Calculated properties

According to WC, MgGa3 [Pm-3m] has a density of states within about 0.2 eV of the Fermi level of 0.352 states/eV per atom and a mean Fermi velocity of 12.49 10⁵ m/s.
At the LDA level, BaAl2C2 [P-3m1] (with the lattice vectors of SrAl2C2) shows a density of states within about 0.2 eV of the Fermi level of 0.245 states/eV per atom.
At the r2SCAN level, GeSn [Pmma] shows a density of states within about 0.2 eV of the Fermi level of 0.063 states/eV per atom, a shear modulus (Hill average) of 33.46 GPa, a Young's modulus (Hill average) of 83.11 GPa, a Poisson's ratio (Hill average) of 0.242, a Vickers hardness (empirical estimate) of 5.052 GPa and a longitudinal speed of sound in a polycrystal of 4.225 km/s.
According to vdW-DF2, Zr2ZnGa3 [R-3m] has a density of states within about 0.2 eV of the Fermi level of 0.577 states/eV per atom.
At the PBEsol level, Mg3GeN [Pm-3m] shows a density of states within about 0.2 eV of the Fermi level of 0.560 states/eV per atom, a shear modulus (Hill average) of 43.83 GPa, a Young's modulus (Hill average) of 112.1 GPa, an elastic constant C11 of 117.3 GPa, an elastic constant C12 of 67.96 GPa and an elastic constant C44 of 64.40 GPa.
According to r2SCAN, Ti6CuSn2 [P-62m] has a density of states within about 0.2 eV of the Fermi level of 0.984 states/eV per atom.
According to PBEsol, MgRuGa [Pmmm] has a density of states within about 0.2 eV of the Fermi level of 0.609 states/eV per atom and a mean Fermi velocity of 4.422 10⁵ m/s.
According to BLYP, Y4ZnAl3 [P4/mmm] has a density of states within about 0.2 eV of the Fermi level of 0.555 states/eV per atom.